Within B3LYP, a neutral vacancy on the Sb sublattice (V_{Sb}) in In4SbAs3 [P-43m] (supercell of 32 atoms) is found to have a total spin magnetic moment of the cell of 1 Bohr magnetons and a maximum spin magnetic moment on a single atom of 0.028 Bohr magnetons.
Within DFT-LDA, Zr3Cu4Si2 [P-62m] is found to have a DOS within ~0.4 eV of EF of 0.401 states/eV per atom.
A (11-20)-oriented surface of wurtzite gallium antimonide [P6_3mc] (10.8 Å slab) was studied in r²SCAN+D4, where its E_surf equals 0.59 J/m².
Within HSE06@PBE, the (10-10) surface of wurtzite ZnTe [P63mc] (7.4 Å film) is found to have an ionization potential (IP) of 5.67 eV. Measurements on ZnTe (F-43m) find an ionisation energy of 5.79 eV.
Within r²SCAN+rVV10, a (001)-oriented surface of Ni4HfAs2 [P4_2/mnm] (7.5 Å slab) (remark: doubtful: it includes the strain energy of another functional's geometry) is found to have an E_surf of 1.98 J/m².
A (11-20)-oriented surface of GaInSb2 [P3m1] (8.9 Å slab) was studied in HSE03, where its ionization potential (IP) equals 5.02 eV.
Within HSE06 hybrid DFT, a (110)-oriented surface of Pb2SSe [P4mm] (18.4 Å slab) is found to have an electron affinity of 3.30 eV.
A neutral vacancy on the Br sublattice (V_{Br}) (6-fold site) in LiCsBr2 [P4/nmm] (32-atom supercell, elemental reference states) was studied in r2SCAN meta-GGA (remark: doubtful: it includes the strain energy of another functional's geometry), where its ΔEf equals 4.54 eV.
A (110)-oriented surface of cubic boron arsenide [F-43m] (16.9 Å slab) was studied in PBE+D3(BJ), where its ionization potential (IP) equals 5.07 eV.
Within r²SCAN+D4, a (0001)-oriented surface of rhombohedral bismuth [R-3m] (15.5 Å slab) is found to have an E_surf of 0.27 J/m². Experiment gives Bi (phase not stated) a mean surface energy of 0.55 J/m² (523 K, approximate value).
Within MACE-MPA-0 (machine-learned potential), an As-on-Te substitution (As_{Te}) (site 1 of 5) in Mo3WSe3Te5 [P3m1] (1 out of 15) (remark: doubtful: it includes the strain energy of another functional's geometry) is found to have a substitutional energy of 0.50 eV.
Within PET-MAD-S 1.6 (machine-learned potential), Sn2CuPt [P-3m1] is found to have a ΔEf of -0.31 eV per atom.